First-principles data

| Formula | Space group | Case | Theory | Remark | Substitution energy [eV] |
|---|---|---|---|---|---|
| rhombohedral NiBa3O4 | R-3c, rhombohedral | Zn_Ni center, 1 of 4 replaced | r2SCAN | - | -1.09 |
| tetragonal BiMg2Li2As | P-4m2, tetragonal | Cd_Mg center, 1 of 8 replaced | vdW-DF3-opt2 | doubtful: it includes the strain energy of another functional's geometry | 0.77 |
| MgAu6Ag | P-6m2 | Cd substituting for Au (site 2 of 2), 1 in 18 | MACE-MPA-0 (machine-learned potential) | - | -0.17 |
| rhombohedral InHf6N | R-3, rhombohedral | P_N center, 1 of 4 replaced | PET-MAD-S 1.6 (machine-learned potential) | - | 2.51 |
| triclinic KB3S5 | P1, triclinic | Ga_B center (site 2 of 3), 1 of 12 replaced | r2SCAN | - | -0.08 |
| rhombohedral GaRu4Zr3 | R-3m, rhombohedral | Si_Ga center, 1 of 4 replaced | rev-vdW-DF2 | doubtful: it includes the strain energy of another functional's geometry | -0.25 |
| trigonal Cd2MgS3 | P3m1, trigonal | Al_Cd center (site 4 of 4), 1 of 12 replaced | AM05 | doubtful: it includes the strain energy of another functional's geometry | 0.11 |
| rhombohedral AgPdMgSr | R3m, rhombohedral | Cu_Pd center, 1 of 8 replaced | MACE-MPA-0 (machine-learned potential) | - | 1.19 |